[r²SCAN] RhAsTe (Pmn21, No. 31): energy of formation = -0.5 eV per atom
[TM] Na2GeBr2Cl2 (Cmmm, No. 65): energy of formation = -1.4 eV per atom
[GGA-PBEsol] CdHg3Sn4Se4 (P3m1, No. 156): energy of formation = -0.2 eV per atom
[GGA-PBEsol] Mg2YZn4 (I4/mmm, No. 139): energy of formation = -0.2 eV per atom